Simulation summary

compound	symmetry	system	functional	remark	formation energy per atom [eV atom⁻¹]
ReCo₃	P6₃/mmc, #194	-	SevenNet-0 (machine-learned potential)	-	-0.02
Fr₈Pd₄Bi₃Sb	Imm2, #44	-	PET-MAD-S 1.6 (machine-learned potential)	-	-0.39
ordered In₀.₈₇₅Al₀.₁₂₅P	Amm2, #38	-	LDA	doubtful: it includes the strain energy of another functional's geometry	-0.26
Pb3ZrTi2O9	P4/mmm	-	SevenNet-0 (machine-learned potential)	-	-2.34
Pd₂CuGa	P4/mmm, #123	-	PET-OMat-S (machine-learned potential)	-	-0.47
HfPtO₄	Cmmm, #65	initial space group P2/m	RPA@r²SCAN	-	-2.10
Ag2ReF6	P-3m1	-	LDA	doubtful: it includes the strain energy of another functional's geometry	-1.56
VCo₂Si₃	R3m, #160	-	vdW-DF2	doubtful: it includes the strain energy of another functional's geometry	-0.19
CaLiBi	P4/nmm, #129	-	r2SCAN	-	-0.94
MnGaSbS	R3m, #160	-	HSE06	not the ground state	-0.60
Co₂NiCu	P2₁/m, #11	-	r2SCAN	doubtful: it includes the strain energy of another functional's geometry	0.08
ordered W₀.₅Mo₀.₅O₃	Cmmm, #65	-	r2SCAN	-	-2.14
Ta₃As₂	P4/m, #83	-	BEEF-vdW	-	-0.33
MgY₂Ag	I4̄m2, #119	-	r2SCAN	-	-0.10
Pd₈Ge	I4/mmm, #139	-	PBEsol	-	-0.19
Ba2Au3	R-3m	-	LAK	doubtful: it includes the strain energy of another functional's geometry	-0.90